FeMnNi6 in P4/mmm, (110) plane strained biaxially by +1.2%
functional: PET-OMat-S (machine-learned potential)
volume: 11.3 Å3/atom

chalcopyrite As2BeSi
functional: PBEsol
volume: 18.8 Å3/atom

LaFe2TiO6 in P3m1
functional: PBE
volume: 11.7 Å3/atom

HfMo2N3 in P-3m1
functional: MACE-MPA-0 (machine-learned potential)
volume: 10.8 Å3/atom